Simulation summary

MnFe3 (space group Pm-3m) was studied in LDA (remark: doubtful), where its DOS near EF (about ±0.4 eV) equals 1.522 states/eV per atom, its Hill shear modulus equals 180.6 GPa, its Hill Young's modulus EH equals 460.9 GPa, its ω_max(Γ) of the simulation cell equals 208.8 1/cm, its ΔH_mix from the Fm-3m end members Fe and Mn equals -23.50 meV per atom and its Poisson's ratio (Voigt–Reuss–Hill average) equals 0.276.